Mo3Si (Pm-3n), Cr3Si-type crystal, [110] tensile test, cell otherwise free to relax; r²SCAN; interatomic distance of the most elongated Mo-Si neighbor pair at 12.5% strain in tension: 3.052 Å; interatomic distance of the most elongated Mo-Si neighbor pair at 15% strain in tension: 3.119 Å; interatomic distance of the most elongated Mo-Si neighbor pair at 17.5% strain in tension: 3.187 Å
CF4 adsorbed on GaN(0001) with OH on 3/4 of the top Ga atoms and H2O on the remaining 1/4, 0.95 intact molecules per nm²; rev-vdW-DF2//r²SCAN+rVV10 (remark: not checked against measurements; the slab has an unscreened polarization field; the surface is metastable, as it has a lower form); adsorption energy, defined as E(adsorbate/surface) − E(surface) − E(free adsorbate): -0.15 eV
orthorhombic Pmc2₁ MgZnO2 with Mo at 2.6×10²¹ cm⁻³ on 12.5% of Zn sites, ordered-alloy crystal, periodically repeated neutral dopant, fixed undoped r2SCAN cell, mirror-only (m) site, no spin–orbit coupling; HSE06 on r²SCAN geometries (remark: not checked against measurements; the host is distorted throughout the cell; another form is close in energy, and other methods may prefer it); computed minimum filled-to-empty band gap E_gap of the doped material across the Brillouin-zone sampling points: 2.387 eV
bare Cu(100) surface, Cl atom (in Cl5Si2; bonded to Si; Cl-Si 2.08 Å) of reacted Si2Cl6 (split into Cl5Si2 (on Cu) and Cl (on Cu)), adsorbed at an areal density of 0.99/nm²; r²SCAN+rVV10 (remark: other products may be lower); z coordinate relative to the highest non-hydrogen atom of the slab without adsorbate: 2.6 Å
low-cristobalite SiO2(101) (single-silanol coverage: 4.9 nm⁻²), band of the rock of CH3 bonded to O (2 modes per cell) at the reacting site after the step O-H* + Hf(MeCp)2Me(OMe) → O-Hf(MeCp)Me(OMe)* + MeCpH, 1.6 nm² supercell; r²SCAN+rVV10 (remark: not checked against measurements; the product may have lower forms); absolute IR intensity A per cell (E-field perpendicular to the surface): 3.5 km/mol
heavily doped GaAs (F-43m) with 3.12% substitution of As by Sn ([Sn] = 6.9×10²⁰ cm⁻³), periodic dopants in the neutral charge state, lattice vectors of the r2SCAN-relaxed undoped host, spin-orbit effects omitted; r²SCAN (remark: the same calculation in HSE06 missed its lab check); Moss–Burstein shift from rigid-band doping of the pure host to the same hole concentration: 0.417 eV; optical m* (undoped host, RBA, same hole density p): 0.409 m_e; unscreened free-carrier plasma energy from rigid emptying of the undoped host's valence bands to the same hole concentration: 1.52 eV
gas-phase silylation reaction SiBr4 + SiH2Cl2 → SiHCl2SiBr3 + HBr; CCSD(T)//ωB97X-D3(BJ) (remark: not checked against measurements; its basis overbinds saddles with such heavy atoms, so the barrier is probably too low); Δ‡H at 298 K (singlet PES, referenced to separated reactants): 268.7 kJ/mol
bare RuO2(110), ordered monolayer of C6H6O (R-OH → RO* + H*, R = phenyl, H* on a surface anion), 2.55 molecules per nm², 1 per cell; BEEF-vdW on rev-vdW-DF2 geometries (remark: this kind of calculation missed its lab check; r2SCAN+rVV10's magnetism here may be an artefact; such changes were mostly too negative; without spin, though the layer may be magnetic); overlayer-induced change in work function ΔW: -0.71 eV
surface dissociation step CH2CHCHCO* + * → CH2CCHCO* + H* on Al/Ru-terminated RuAl(110); rev-vdW-DF2; d(C–H) at the transition state for the bond being cleaved: 1.49 Å; magnitude of the imaginary vibrational wavenumber at the saddle point, slab kept rigid: 671 cm^-1; net Bader charge of the adsorbate at the transition state: -1.14 e; E_ZPE(TS) − E_ZPE(IS): -0.16 eV
amorphous HfO2 surface with F at an areal density of 6.7 atoms/nm², surface O atom (bonded to H and 3 Hf; 3.4 Å below the adsorbate-free surface's top heavy atom) beside reacted HF (split into F (on Hf) and H (on O)), adsorbed at an areal density of 0.84/nm²; HSE06 ΔSCF on r²SCAN+rVV10 geometries (remark: its lab check passed, but had no case like this; one small patch, and a learned potential made the glass; the surface is metastable, as it has a lower form; other products may be lower); O 1s core ionization energy (relative to the vacuum level of the surface with no adsorbate, calibrated using one experimental peak): 538.04 eV; ΔEB(O 1s) relative to the substrate line: 2.41 eV
H-covered Ge(111) with one adatom bound to each topmost Ge, etch step (*Ge)SiH2Cl + HF(g) + H2O(g) → *GeH + H2O(g) + SiH2ClF(g) (HF breaking the last Si-Ge back bond, with H2O as the proton's relay), 1.25 nm² supercell; rev-vdW-DF2//r²SCAN+rVV10 (remark: r2SCAN+rVV10 missed its lab check on barriers); barrier height ΔE‡ above the adsorbed pre-reaction complex: 0.81 eV; relative TS energy (separated reactants = 0): 0.06 eV; reverse barrier from the adsorbed products: 1.29 eV
freestanding 1T-SnS2 monolayer with one Co adatom; rev-vdW-DF2 (remark: the adatom has sunk in, nearly as a split interstitial; not checked against measurements); binding energy of the free neutral atom to the sheet (positive if bound): 4.53 eV